{"formula": "amorphous In-Ga-Zn oxide (In:Ga:Zn = 2:1:1)", "case": "O atom (bonded to 2 In and 1 Zn at 1.94 to 2.14 Å), defect-free, quenched sample 4", "xc": "HSE06 on r2SCAN geometries", "remark": "such values missed their lab check; a learned potential made the glass", "quadrupole coupling C_Q of ¹⁷O [MHz]": 5.57}
{"formula": "H2O adsorbed on GaAs(100)-(2×2), ending in As-S pairs", "case": "coverage 0.78 × 10¹⁴ cm⁻², molecular state", "xc": "ωB97M-V//r2SCAN+rVV10", "remark": "not checked against measurements", "adsorption energy (negative if bound) [eV]": -0.46}